Computed values

Calculations on PtSbSe in Pmn21 with WC yield a density of states within about 0.2 eV of the Fermi level of 0.501 states/eV per atom.

With SCAN, we obtain for monoclinic La1 Mg2 O6 Ta1 in C2/m (remark: doubtful: it includes the strain energy of another functional's geometry) a formation energy of -3.2 eV per atom.

Calculations on Mn3ZnC2 in P63/mmc (no spin) with DFT (r2SCAN) yield a volume of 10 Å³ per atom.

With HSE06+D3(BJ), we obtain for triclinic C<sub>18</sub>H<sub>10</sub>Te<sub>4</sub> in P-1 (4.5 GPa) a volume of 10 Å³ per atom.

Calculations on monoclinic germanium oxide in P2<sub>1</sub>/c (in the TiO<sub>2</sub> lattice) with DD-RSH-CAM yield a calculated smallest direct gap of 4.476 eV. Experimentally, unstrained GeO2 (rutile, P42/mnm) has an optical gap of 5.35 eV (direct-allowed transition).

With HSEsol, we obtain for Pt4AuNi5 in P4/mmm a net magnetic moment of 0.7 μB per atom.

With revTPSS, we obtain for anatase titania a mean electron effective mass of 0.57 electron masses. In experiments on TiO2 (I41/amd), the electron mass is 1 m_e (anatase, smallest effective mass, slightly oxygen-deficient).

With DFT (r2SCAN), we obtain for tetragonal B2 Ir1 Ru1 Sc1 in I-4m2 a density of 9.790 g/cm³, a mean distance to the nearest neighbour of 2.246 Å, a lattice constant a of 3.825 Å, a lattice constant c of 8.343 Å and a mean distance from the Ru site to its 4 nearest neighbours of 2.199 Å.